Simulation summary

| formula | case | functional | remark | electric quadrupole interaction constant C_Q(⁶⁷Zn) [MHz] |
|---|---|---|---|---|
| low-density amorphous structure of InGaZnO<sub>4</sub> at 5.53 grams per cubic centimetre | Zn atom (bonded to 4 O; 2.72 Å from the defect) at an O vacancy holding two H (charge +2; as one H on metal and a hydroxyl; the missing O was bonded to 1 In, 1 Ga and 1 Zn; nearest metals Zn at 1.9 Å, In at 2.1 Å, Ga at 2.7 Å, Zn at 3.4 Å and Zn at 3.4 Å) | HSE06 on r2SCAN geometries | such values missed their lab check; a learned potential made the glass | 28.1 |